Calculated properties

ωB97M-V/SMD//B3LYP-D4 predicts that the second intermediate in the aqueous cleavage of the B-O bond of B(OH)2-OPO(OH)2 (a cluster model of borophosphosilicate glass) by acid hydrolysis with H3O⁺ (3 further explicit waters, etchant at 1 mol/L, associative path; at this point: adduct) has a Wiberg bond index of the B–O bond to the leaving group of 0.64, a net atomic charge of the boron centre from intrinsic atomic orbitals of 0.92 e and a leaving O atom charge (IAO) of -0.87 e.
LC-ωPBE-D3(BJ)/SMD//B3LYP-D4 gives the aqueous cleavage of the Y-O bond of Y(OH)F(H2O)-OY(OH)2(H2O) (a cluster model of Y2O3) by HF2⁻ (3 further explicit waters, etchant at 1 mol/L, an alternative to the lowest path found, a path on which the metal first binds the new group) (remark: this method missed its lab check; the metal has fewer neighbors than in many solids, so may react far more easily than its film; the metal may hold too few waters; ωB97M-V's barriers on metals are below measured ones; forms with a further bridge, which can be much lower, were left out) a Gibbs free energy barrier at 25 °C (largest rise from the reactants or any preceding minimum) of 45.4 kJ/mol.
ωB97M-V//ωB97X-D3(BJ) predicts that the splitting of a free SnCl3(NC4H8) molecule into neutral SnCl2(NC4H8) and Cl fragments (ligand: pyrrolidino) (remark: not checked against measurements) has a BDE at 0 K of 3.17 eV.
rev-vdW-DF2 gives AlBr2I adsorbed on Al-terminated γ-TiAl(110) (remark: this method missed its lab check on binding energies) a harmonic Gibbs free energy of adsorption at 10 Pa and 200 °C of -0.83 eV, a harmonic Gibbs free energy of adsorption at 10 Pa and 300 °C of -0.56 eV and a harmonic Gibbs free energy of adsorption at 10 Pa and 400 °C of -0.29 eV.
r2SCAN+rVV10 predicts that the reaction O-H* + SiMe3Cl → O-SiMe3* + HCl (SiMe3Cl = chlorotrimethylsilane) on a-SiO2 (4.1 OH/nm²) (in-plane cell area 1.45 nm²) (remark: not checked against measurements; one patch of a glass that a learned potential made; the slab has a lower form) has a reaction energy with the products still adsorbed, referenced to the separated reactants of -0.65 eV, a ΔE_rxn (separated reactants → separated products) of -0.28 eV and an energy of desorption of the volatile product of 0.37 eV.
TASK predicts that a Si dangling bond (backed by three Si, a centre of the Pb family) near the interface of interface model 2 of SiO2 on Si(111) (depth in Si = 1.1 Å, relative to interface 2) (remark: one site in one model; the same calculation in HSE06 failed its lab check) has an E(0/-1) − EV, with EV of Si of 0.70 eV.
rev-vdW-DF2 gives Mo(CO)3 on tetragonal MoSi2(112) with Si termination (remark: this method missed its lab check) an E_f (vs. Mo(s), CH4(g), H2O(g), H2(g)) of 3.74 eV.
r2SCAN+rVV10 gives a substrate-free HfO2 film 5 cation layers thick, cut parallel to the (101) plane of the tetragonal P42/nmc crystal (hkl for a 3.6 × 3.6 × 5.2 Å cell, 1 O_ads (peroxo) per 45 Å² cell per side) (remark: not checked against measurements; rough) a singlet-to-triplet excitation energy of 3.4 eV.
CCSD(T)//PBE0-D3(BJ) predicts that the gas-phase reaction GaCl(NMe2)2 → GaCl(NMe2) + NMe2 (remark: not checked against measurements) has a bond dissociation energy at 298 K (as an enthalpy) of 316.1 kJ/mol.
LAK predicts that Y2Au2In (P4/mbm) (r2SCAN structure) has a ⟨vF⟩ of 5.31 ×10⁵ m/s.
rev-vdW-DF2 predicts that Mo(CH3C(CH2)(CH3)N) on the Si-terminated Mo3Si(110) surface has a Bader net charge Q_ads of -1.33 e, a Δφ on adsorption at 1.35 nm² per adsorbate of -0.71 eV and a highest harmonic vibrational frequency of the adsorbate of 3009 cm^-1.
r2SCAN gives C on N's site in a stack of monoclinic HfO2(010) between TiN(001) electrodes with 3.7 more O per nm² (in the electrode's outer plane at interface 1, at a site bonded to 5 Ti, 9.4×10¹³ per cm²) (remark: one site in one model) a d(C–Ti), shortest bond of the C atom of 2.08 angstrom and an atoms-in-molecules (AIM) net charge on the carbon atom of -1.74 e.